Zr3Te2S2Se2 [Cm] by r2SCAN+rVV10 -> mean distance from S to its 3 nearest neighbours 2.568 Å, mean distance from Te to its 3 nearest neighbours 2.899 Å